ensemble Monte Carlo (on r2SCAN's valleys corrected by HSE06) run on ZnBe4O5 in P21, #4, bands: hse06, direction: fastest, kelvin: 600, field: 100, length: 50 finished: electron peak velocity v_peak at 600 K = 1.84 10⁷ cm/s, E-field to attain 90% of max. electron velocity (600 K) = 1100 kV/cm, field strength at which the electron velocity peaks at 600 K = 1600 kV/cm, percentage fall in electron velocity from its maximum on doubling the field at 600 K = 26 %, v_drift (electrons, F = 100 kV/cm, T = 600 K) = 0.37 10⁷ cm/s, electron ⟨E⟩ at 100 kV/cm, 600 K = 0.084 eV
ensemble Monte Carlo (on r2SCAN's valleys corrected by HSE06) run on α-zinc metaphosphate in C2/c, #15, bands: hse06, direction: fastest, kelvin: 600, field: 100, length: 50 finished: electron peak velocity v_peak at 600 K = 1.67 10⁷ cm/s, E-field to attain 90% of max. electron velocity (600 K) = 980 kV/cm, v_drift (electrons, F = 100 kV/cm, T = 600 K) = 0.20 10⁷ cm/s, electron ⟨E⟩ at 100 kV/cm, 600 K = 0.082 eV, average electron velocity over the first 50 nm at 100 kV/cm and 600 K = 0.20 10⁷ cm/s, Monte Carlo electron mobility along the field at 600 K = 21 cm2/V·s